Computed values

r2SCAN ΔSCF on r2SCAN+rVV10 geometries run on hydroxyl-covered monoclinic ZrO2(-111) with a bridging OH density of 4.5 × 10¹⁴ cm⁻², surface Zr atom (bonded to 6 O and H, and to C of the adsorbate; 1.3 Å below the adsorbate-free surface's top heavy atom) beside intact adsorbed InMe3, coverage = 0.75/nm2 (remark: its lab check passed, but had no case like this; a bond of the surface opens; less sure for a transition metal in a compound) finished: XPS chemical shift of Zr 3d5/2 from the substrate component = 0.31 eV, initial-state contribution to the substrate-referenced zirconium 3d5/2 binding-energy shift = 0.32 eV, ΔBE_final(Zr 3d5/2) vs. substrate peak = -0.01 eV